DFT results

WC run on iridium silicide Ir2Si (P63/mmc), at 5 GPa finished: density of electronic states g(E) within roughly 0.2 eV on either side of the Fermi level = 0.477 states/eV per atom